Simulation summary

| Compound | Space group | Case | Theory | Remark | Result |
|---|---|---|---|---|---|
| c-In2O3 | - | Si-for-In substitution neighboring interstitial O, ground-state structure at each charge state q | hybrid DFT (HSE06) | not checked against measurements | lowest principal value of the defect elastic dipole, q = -1, Fermi energy at the valence-band maximum (expansion positive) -1.9 eV; middle principal elastic dipole moment at charge -1, Fermi level at VBM (sign convention: positive expands the crystal) 2.6 eV; largest eigenvalue of the defect force-dipole tensor at charge -1, with the Fermi level at the valence band edge (positive when the defect expands the lattice) 18.9 eV |
| wurtzite GaN | - | F-for-N substitution neighboring a P-for-N substitution, ground-state structure at each charge state q | DFT (r2SCAN) | not checked against measurements | P_min (q = 0), lowest principal value of the elastic dipole tensor Pij (P > 0 for expansion) 13.2 eV; P2 (q = 0), elastic dipole tensor eigenvalue with P1 ≤ P2 ≤ P3 (positive for expansion) 26.7 eV; highest principal component of the elastic dipole tensor, P_max (charge state 0, positive for expansion of the host) 32.1 eV |
| body-centered cubic Ta | - | substitutional Cu impurity neighboring a monovacancy, ground-state configuration along the migration path | DFT (PBEsol) | this method missed its lab check | lowest eigenvalue of the elastic dipole tensor (positive for lattice expansion) -18.0 eV; median of the three elastic dipole tensor eigenvalues (positive when the crystal tends to expand) -18.0 eV; largest principal value of the elastic dipole tensor (positive for lattice expansion) -16.9 eV |
| MnP-type NiSi | Pnma | Cr on Ni's site next to a vacancy of Ni, in the lowest form on its migration path | RPBE | a rival form or path lies close; not checked against measurements | lowest eigenvalue of the elastic dipole tensor (positive for lattice expansion) -5.9 eV; median of the three elastic dipole tensor eigenvalues (positive when the crystal tends to expand) -2.3 eV; largest principal value of the elastic dipole tensor (positive for lattice expansion) 1.2 eV |
| rock salt MgO | - | N-for-O substitution neighboring interstitial H, ground-state structure at each charge state q | DFT (r2SCAN) | the supercell may bias an open shell's anisotropy; not checked against measurements | lowest principal value of the defect elastic dipole, q = +1, Fermi energy at the valence-band maximum (expansion positive) 4.4 eV; middle principal elastic dipole moment at charge +1, Fermi level at VBM (sign convention: positive expands the crystal) 5.2 eV; largest eigenvalue of the defect force-dipole tensor at charge +1, with the Fermi level at the valence band edge (positive when the defect expands the lattice) 10.5 eV |
| 4H-SiC | - | interstitial Ru, ground-state structure at each charge state q | DD-r²SCAN | not checked against measurements | lowest principal value of the defect elastic dipole, q = +2, Fermi energy at the valence-band maximum (expansion positive) 6.3 eV; middle principal elastic dipole moment at charge +2, Fermi level at VBM (sign convention: positive expands the crystal) 21.6 eV; largest eigenvalue of the defect force-dipole tensor at charge +2, with the Fermi level at the valence band edge (positive when the defect expands the lattice) 21.6 eV |
| β-Si3N4 | P6_3/m, #176 | Mn-for-Si substitution, ground-state structure at each charge state q | hybrid DFT (HSE06) | the supercell may bias an open shell's anisotropy; not checked against measurements | lowest principal value of the defect elastic dipole, q = -1, Fermi energy at the valence-band maximum (expansion positive) 7.0 eV; middle principal elastic dipole moment at charge -1, Fermi level at VBM (sign convention: positive expands the crystal) 14.6 eV; largest eigenvalue of the defect force-dipole tensor at charge -1, with the Fermi level at the valence band edge (positive when the defect expands the lattice) 15.4 eV |
| B20 CoSi | P213 | Be on Co's site | DFT (r2SCAN) | not checked against measurements | lowest eigenvalue of the elastic dipole tensor (positive for lattice expansion) 0.7 eV; median of the three elastic dipole tensor eigenvalues (positive when the crystal tends to expand) 0.7 eV; largest principal value of the elastic dipole tensor (positive for lattice expansion) 2.5 eV |
| alpha-quartz SiO2 | - | interstitial O neighboring interstitial O, ground-state structure at each charge state q | HSEsol | the supercell may bias an open shell's anisotropy; not checked against measurements | lowest principal value of the defect elastic dipole, q = -1, Fermi energy at the valence-band maximum (expansion positive) 5.3 eV; middle principal elastic dipole moment at charge -1, Fermi level at VBM (sign convention: positive expands the crystal) 7.7 eV; largest eigenvalue of the defect force-dipole tensor at charge -1, with the Fermi level at the valence band edge (positive when the defect expands the lattice) 12.7 eV |
| HfO2 | Pca2_1, #29 | N-for-O substitution, ground-state structure at each charge state q | DD-r²SCAN | the supercell may bias an open shell's anisotropy; not checked against measurements | P_min (q = 0), lowest principal value of the elastic dipole tensor Pij (P > 0 for expansion) -0.4 eV; P2 (q = 0), elastic dipole tensor eigenvalue with P1 ≤ P2 ≤ P3 (positive for expansion) 3.9 eV; highest principal component of the elastic dipole tensor, P_max (charge state 0, positive for expansion of the host) 4.9 eV |
| zinc blende SiGe | - | interstitial vanadium, atomically ordered alloy, global-minimum geometry for each charge state q | hybrid DFT (HSE06) | the spin is unsure; not checked against measurements | lowest principal value of the defect elastic dipole, q = +1, Fermi energy at the valence-band maximum (expansion positive) 4.4 eV; middle principal elastic dipole moment at charge +1, Fermi level at VBM (sign convention: positive expands the crystal) 5.7 eV; largest eigenvalue of the defect force-dipole tensor at charge +1, with the Fermi level at the valence band edge (positive when the defect expands the lattice) 5.7 eV |
| wurtzite AlN | P6_3mc, #186 | Sn-for-Al substitution, ground-state structure at each charge state q | DFT (r2SCAN) | not checked against measurements | lowest principal value of the defect elastic dipole, q = -1, Fermi energy at the valence-band maximum (expansion positive) 17.8 eV; middle principal elastic dipole moment at charge -1, Fermi level at VBM (sign convention: positive expands the crystal) 19.5 eV; largest eigenvalue of the defect force-dipole tensor at charge -1, with the Fermi level at the valence band edge (positive when the defect expands the lattice) 19.5 eV |
| C | Fd-3m, #227 | interstitial F, ground-state configuration along the migration path | DFT (r2SCAN) | this method missed its lab check | lowest principal value of the defect elastic dipole, q = +1, Fermi energy at the valence-band maximum (expansion positive) 9.0 eV; middle principal elastic dipole moment at charge +1, Fermi level at VBM (sign convention: positive expands the crystal) 11.4 eV; largest eigenvalue of the defect force-dipole tensor at charge +1, with the Fermi level at the valence band edge (positive when the defect expands the lattice) 69.0 eV |
| monoclinic ZrO2 | P2_1/c, #14 | interstitial Ru, ground-state configuration along the migration path | hybrid DFT (HSE06) | a rival form or path lies close; the supercell may bias an open shell's anisotropy; not checked against measurements | lowest principal value of the defect elastic dipole, q = +1, Fermi energy at the valence-band maximum (expansion positive) 3.9 eV; middle principal elastic dipole moment at charge +1, Fermi level at VBM (sign convention: positive expands the crystal) 11.0 eV; largest eigenvalue of the defect force-dipole tensor at charge +1, with the Fermi level at the valence band edge (positive when the defect expands the lattice) 16.3 eV |
| c-BAs | - | interstitial H neighboring interstitial H, ground-state structure at each charge state q | DD-r²SCAN | not checked against measurements | P_min (q = 0), lowest principal value of the elastic dipole tensor Pij (P > 0 for expansion) 7.0 eV; P2 (q = 0), elastic dipole tensor eigenvalue with P1 ≤ P2 ≤ P3 (positive for expansion) 7.0 eV; highest principal component of the elastic dipole tensor, P_max (charge state 0, positive for expansion of the host) 17.5 eV |
| zinc-blende GaP | F-43m | interstitial As, in the lowest form on its migration path | DFT (r2SCAN) | a rival form or path lies close; not checked against measurements | lowest principal value of the defect elastic dipole, q = -1, Fermi energy at the valence-band maximum (expansion positive) 10.7 eV; middle principal elastic dipole moment at charge -1, Fermi level at VBM (sign convention: positive expands the crystal) 13.7 eV; largest eigenvalue of the defect force-dipole tensor at charge -1, with the Fermi level at the valence band edge (positive when the defect expands the lattice) 21.0 eV |
| Ag | Fm-3m, #225 | substitutional Zr impurity neighboring a monovacancy, ground-state configuration along the migration path | RPBE | a rival form or path lies close; the same calculation in PBEsol missed its lab check | lowest eigenvalue of the elastic dipole tensor (positive for lattice expansion) -0.2 eV; median of the three elastic dipole tensor eigenvalues (positive when the crystal tends to expand) -0.1 eV; largest principal value of the elastic dipole tensor (positive for lattice expansion) -0.1 eV |
| wurtzite ZnO | P6_3mc, #186 | C-for-O substitution, ground-state structure at each charge state q | DFT (r2SCAN) | not checked against measurements | lowest principal value of the defect elastic dipole, q = -1, Fermi energy at the valence-band maximum (expansion positive) -0.7 eV; middle principal elastic dipole moment at charge -1, Fermi level at VBM (sign convention: positive expands the crystal) 3.0 eV; largest eigenvalue of the defect force-dipole tensor at charge -1, with the Fermi level at the valence band edge (positive when the defect expands the lattice) 3.0 eV |
| HfZrO4 | Pc, #7 | interstitial Mn, ordered alloy, at the energy minimum of the migration path | DFT (PBEsol) | a rival form or path lies close; the supercell may bias an open shell's anisotropy; not checked against measurements | lowest principal value of the defect elastic dipole, q = +3, Fermi energy at the valence-band maximum (expansion positive) 11.4 eV; middle principal elastic dipole moment at charge +3, Fermi level at VBM (sign convention: positive expands the crystal) 12.6 eV; largest eigenvalue of the defect force-dipole tensor at charge +3, with the Fermi level at the valence band edge (positive when the defect expands the lattice) 28.4 eV |
| CuAu-I ordered InGaAs2 | P-4m2 | W on Ga's site, an ordered alloy, in its lowest form at each charge | DFT (r2SCAN) | not checked against measurements | lowest principal value of the defect elastic dipole, q = +1, Fermi energy at the valence-band maximum (expansion positive) -0.1 eV; middle principal elastic dipole moment at charge +1, Fermi level at VBM (sign convention: positive expands the crystal) 2.9 eV; largest eigenvalue of the defect force-dipole tensor at charge +1, with the Fermi level at the valence band edge (positive when the defect expands the lattice) 2.9 eV |
| corundum (Al2O3) | - | F-for-O substitution neighboring a N-for-O substitution, ground-state structure at each charge state q | hybrid DFT (HSE06) | the supercell may bias an open shell's anisotropy; not checked against measurements | lowest principal value of the defect elastic dipole, q = +1, Fermi energy at the valence-band maximum (expansion positive) -0.6 eV; middle principal elastic dipole moment at charge +1, Fermi level at VBM (sign convention: positive expands the crystal) 6.7 eV; largest eigenvalue of the defect force-dipole tensor at charge +1, with the Fermi level at the valence band edge (positive when the defect expands the lattice) 12.7 eV |
| zircon-type HfSiO4 | - | P-for-Si substitution, ground-state structure at each charge state q | DFT (r2SCAN) | not checked against measurements | lowest principal value of the defect elastic dipole, q = +1, Fermi energy at the valence-band maximum (expansion positive) -5.7 eV; middle principal elastic dipole moment at charge +1, Fermi level at VBM (sign convention: positive expands the crystal) -1.7 eV; largest eigenvalue of the defect force-dipole tensor at charge +1, with the Fermi level at the valence band edge (positive when the defect expands the lattice) -1.7 eV |
| InGaZnO4 | P2/m | Li on Zn's site next to interstitial H, with its cations ordered, in its lowest form at each charge | hybrid DFT (HSE06) | the supercell may bias an open shell's anisotropy; not checked against measurements | lowest principal value of the defect elastic dipole, q = +1, Fermi energy at the valence-band maximum (expansion positive) -0.7 eV; middle principal elastic dipole moment at charge +1, Fermi level at VBM (sign convention: positive expands the crystal) 1.7 eV; largest eigenvalue of the defect force-dipole tensor at charge +1, with the Fermi level at the valence band edge (positive when the defect expands the lattice) 7.1 eV |
| hexagonal close-packed Ru | - | substitutional Mo impurity | DFT (PBEsol) | this method missed its lab check | lowest eigenvalue of the elastic dipole tensor (positive for lattice expansion) 3.8 eV; median of the three elastic dipole tensor eigenvalues (positive when the crystal tends to expand) 3.8 eV; largest principal value of the elastic dipole tensor (positive for lattice expansion) 4.5 eV |
| zinc-blende InP | F-43m | interstitial H next to interstitial H, in its lowest form at each charge | DFT (r2SCAN) | - | P_min (q = 0), lowest principal value of the elastic dipole tensor Pij (P > 0 for expansion) 1.9 eV; P2 (q = 0), elastic dipole tensor eigenvalue with P1 ≤ P2 ≤ P3 (positive for expansion) 2.7 eV; highest principal component of the elastic dipole tensor, P_max (charge state 0, positive for expansion of the host) 2.7 eV |
| A-type La2O3 | - | interstitial H neighboring interstitial H, ground-state structure at each charge state q | hybrid DFT (HSE06) | the pair may not be bound; not checked against measurements | lowest principal value of the defect elastic dipole, q = -2, Fermi energy at the valence-band maximum (expansion positive) 2.5 eV; middle principal elastic dipole moment at charge -2, Fermi level at VBM (sign convention: positive expands the crystal) 10.4 eV; largest eigenvalue of the defect force-dipole tensor at charge -2, with the Fermi level at the valence band edge (positive when the defect expands the lattice) 11.9 eV |
| Cu2O | Pn-3m, #224 | Zn-for-Cu substitution, ground-state structure at each charge state q | HSEsol | not checked against measurements | lowest principal value of the defect elastic dipole, q = +1, Fermi energy at the valence-band maximum (expansion positive) 1.7 eV; middle principal elastic dipole moment at charge +1, Fermi level at VBM (sign convention: positive expands the crystal) 1.7 eV; largest eigenvalue of the defect force-dipole tensor at charge +1, with the Fermi level at the valence band edge (positive when the defect expands the lattice) 3.2 eV |
| α-quartz GeO2 | P3_121, #152 | Si-for-Ge substitution, ground-state structure at each charge state q | hybrid DFT (HSE06) | not checked against measurements | P_min (q = 0), lowest principal value of the elastic dipole tensor Pij (P > 0 for expansion) -1.8 eV; P2 (q = 0), elastic dipole tensor eigenvalue with P1 ≤ P2 ≤ P3 (positive for expansion) -1.0 eV; highest principal component of the elastic dipole tensor, P_max (charge state 0, positive for expansion of the host) -0.3 eV |
| tetragonal rutile SnO2 | - | interstitial B, ground-state configuration along the migration path | DFT (PBEsol) | not checked against measurements | lowest principal value of the defect elastic dipole, q = +3, Fermi energy at the valence-band maximum (expansion positive) 3.2 eV; middle principal elastic dipole moment at charge +3, Fermi level at VBM (sign convention: positive expands the crystal) 3.2 eV; largest eigenvalue of the defect force-dipole tensor at charge +3, with the Fermi level at the valence band edge (positive when the defect expands the lattice) 9.4 eV |
| diamond cubic Si | Fd-3m, #227 | substitutional Mn impurity, ground-state structure at each charge state q | DFT (r2SCAN) | - | P_min (q = 0), lowest principal value of the elastic dipole tensor Pij (P > 0 for expansion) -0.7 eV; P2 (q = 0), elastic dipole tensor eigenvalue with P1 ≤ P2 ≤ P3 (positive for expansion) -0.7 eV; highest principal component of the elastic dipole tensor, P_max (charge state 0, positive for expansion of the host) 6.7 eV |
| C-type Sc2O3 | - | F-for-O substitution, ground-state structure at each charge state q | hybrid DFT (HSE06) | not checked against measurements | lowest principal value of the defect elastic dipole, q = +1, Fermi energy at the valence-band maximum (expansion positive) 0.6 eV; middle principal elastic dipole moment at charge +1, Fermi level at VBM (sign convention: positive expands the crystal) 1.9 eV; largest eigenvalue of the defect force-dipole tensor at charge +1, with the Fermi level at the valence band edge (positive when the defect expands the lattice) 2.0 eV |
| alpha-Ti | - | substitutional Ag impurity | RPBE | the same calculation in PBEsol missed its lab check | lowest eigenvalue of the elastic dipole tensor (positive for lattice expansion) -0.6 eV; median of the three elastic dipole tensor eigenvalues (positive when the crystal tends to expand) -0.6 eV; largest principal value of the elastic dipole tensor (positive for lattice expansion) 1.1 eV |